DFT results

compound; symmetry; theory; DOS within ~0.4 eV of E_F [states/eV per atom]
HfZr5NbN7; R3m, No. 160; HISS; 0.273